Computed values

| crystal | symmetry | case | theory | remark | result |
|---|---|---|---|---|---|
| Sc2AsS | R-3m | - | AM05 | - | density of states within about 0.4 eV of the Fermi level 0.403 states/eV per atom |
| TaPtTe5 | Cmcm | neutral tellurium-on-platinum antisite defect, 42-atom cell | HSE06+D3(BJ) | doubtful | density of states within about 0.4 eV of the Fermi level 0.264 states/eV per atom |
| KNaRu2O6 | C2/c | Ba substituting for K, 1 in 4 | HSE06 hybrid DFT | not the ground state | lattice constant a 8.031 Å; lattice constant b 13.64 Å; lattice constant c 7.039 Å; mean distance from the doped site to its 6 nearest neighbours 2.692 Å; change in volume per atom -0.868 % |
| InCdTiCl6 | P312 | (11-20) slab, 9.9 Å film | GGA-PBEsol | - | net moment 0.11 μB/atom |
| InMnF3 | Ama2 | (100) slab, 4.1 Å film | r2SCAN meta-GGA | not the ground state | largest spin moment on one atom 4.193 μB |
| V3Mn2Fe | P4/mmm | nickel substituting for manganese, 1 in 8 | SevenNet-0 (machine-learned potential) | - | substitution energy 0.27 eV |
| Cu2ZnSnO4 | Pmm2 | indium substituting for copper (site 1 of 2), 1 in 8 | rVV10 | doubtful | substitution energy -1.26 eV |
| Cs2Sb2Al2O7 | P-3m1 | (10-11) slab, 8.7 Å film | rSCAN | doubtful: it includes the strain energy of another functional's geometry | surface energy 0.78 J/m2 |